YSbCu2Te4 in P2/m, #10 | MACE-MPA-0+D3(BJ) (machine-learned potential) | volume per atom 26.9 Å³/atom
Ga2Ru2Sr in I4/mmm, #139 | r2SCAN | average DOS within approximately ±0.2 eV of the Fermi level 1.020 states/eV per atom
Be3Hg2SSe4 in R3m, #160 | PET-MAD-S 1.6 (machine-learned potential) (remark: without LO-TO splitting) | highest phonon wavenumber at q = 0 (without LO–TO splitting) 621 cm⁻¹
Zn3Mg2S2Te3 in R3m, #160, -1% uniaxial deformation along [1-100] | PBEsol | electron effective mass 0.17 mₑ